Computed values

| Formula | Space group | Case | Theory | Remark | Result |
|---|---|---|---|---|---|
| AgAlNa₄Sn₂ | No. 12 | - | GGA-PBEsol | doubtful | DOS within ~0.2 eV of E_F 0.154 states/eV per atom |
| CdHgSe₂ | No. 115 | - | GGA-PBE | without LO-TO splitting | highest-frequency Γ mode without LO–TO splitting 167 cm-1 |
| Mo₃ReS₈ | No. 187 | under biaxial strain of -1.2% in the (0001) plane | PBE+D3(BJ) | - | DOS within ~0.4 eV of E_F 0.238 states/eV per atom; energy difference ΔE with respect to the unstrained lattice 3.282 meV atom⁻¹; direction-averaged in-plane stress σ_ip (positive for tension) -2.592 GPa |
| ZnO | F-43m | -1% biaxial strain in the (111) plane | LDA+U | - | energy difference ΔE with respect to the unstrained lattice 2.200 meV atom⁻¹; direction-averaged in-plane stress σ_ip (positive for tension) -2.989 GPa |
| In2AlN3 | Cmc21 | +3% biaxial strain in the (001) plane | GGA-PBE | - | longest Al–X distance (X = first-shell neighbor) 2.018 Å; relative change in the (001) interplanar spacing -2.073 % |
| NiSiV | No. 216 | - | SevenNet-l3i5 (machine-learned potential) | without LO-TO splitting | highest-frequency Γ mode without LO–TO splitting 401 cm-1 |
| BiVC2 | R3m | - | PET-OMat-S+D3(BJ) (machine-learned potential) | - | lowest q = 0 optical phonon frequency ν_opt (minus sign if imaginary) 99.12 cm-1 |
| O₅SnW | No. 107 | - | GGA-PBEsol | - | a-axis lattice constant 5.288 Å; cell length c 9.306 Å; ρ_calc 4.881 g cm⁻³; average nearest-neighbor distance 1.854 Å |